Computed values

Task: estimate the r2SCAN+U result for Ag2CrH2F8 (space group C2/m, No. 12).
Answer: field gradient Vzz (H) 2.65 ×10²¹ V/m², field gradient's asymmetry (H) 0.02, quadrupole coupling size (H) 0.183 MHz and highest NQR line (H) 0.138 MHz

Q: What does r²SCAN give for Li5ScPd6 (space group Cmmm, No. 65)?
A: The volume is 13.8 Å³/atom.

Task: estimate the r²SCAN result for VMoAs2 (space group Pmc21).
Answer: states at the Fermi level 0.37 per eV per atom

Task: estimate the r²SCAN result for TbRuSi (space group Pnma, No. 62).
Answer: unscreened plasma energy of free electrons 2.86 eV, least unscreened plasma energy over polarisations 2.01 eV, lowest plasmon 17.58 eV, sunlight absorbed by an opaque piece 49 %, daylight through a 10 nm film 28 % and width of hyperbolic range 0.00 eV

Task: estimate the r2SCAN+rVV10 result for RbPuCl5 (space group C2/c, No. 15).
Answer: site moments (Pu) 3.82 μB

Task: estimate the r²SCAN result for Na2ErWO4(PO4) (space group Ibca, No. 73).
Answer: hole mass (along b) 8.4 m_e, hole mass (along a) 8.7 m_e and hole mass (along c) 28 m_e

Q: What does r²SCAN give for PtCuZn3Sn2 (space group P63/mmc, No. 194)?
A: The bulk modulus is 101 GPa.

Q: What does r²SCAN give for CuPd2Te2 (space group Ibam, No. 72)?
A: The reflectance (450 nm) is 40 %, the reflectance (550 nm) is 45 %, the reflectance (633 nm) is 58 % and the reflectance (650 nm) is 58 %.

Task: estimate the r2SCAN+U+rVV10 result for K2CdCrCl6 (space group P21/c, No. 14).
Answer: electrons per atom (filled shells, K 3p) 6.0, band centre from the valence band top (filled shells, K 3p) -13.36 eV, electrons per atom (filled shells, Cd 4d) 10, band centre from the valence band top (filled shells, Cd 4d) -8.88 eV, electrons per atom (filled shells, Cr 3d) 4.6 and band centre from the valence band top (filled shells, Cr 3d) -2.17 eV

Q: What does r²SCAN give for CaSnB2S6 (space group R-3, No. 148)?
A: The field gradient Vzz (Ca) is -1.79 ×10²¹ V/m², the field gradient's asymmetry (Ca) is 0.00, the quadrupole coupling size (Ca) is 1.77 MHz, the highest NQR line (Ca) is 0.379 MHz, the field gradient Vzz (Sn) is -0.078 ×10²¹ V/m² and the field gradient's asymmetry (Sn) is 0.00.

Q: What does r2SCAN+U+rVV10 shifted to the HSE06 gap give for Pb3VBr2Cl6 (space group C2/m, No. 12)?
A: The calculated onset above band gap is 0.72 eV, the onset of direct absorption at 10 per μm is 4.54 eV, the direct absorption at 589 nm is 0.00 per μm and the efficiency of an ideal solar cell 0.5 μm thick by direct absorption is 2.8 %.

Q: What does r²SCAN give for tricopper silicide (space group C2/m, No. 12)?
A: The states at the Fermi level per eV per atom of its element (Cu 3d) is 0.081 and the states at the Fermi level per eV per atom of its element (Si 3p) is 0.32.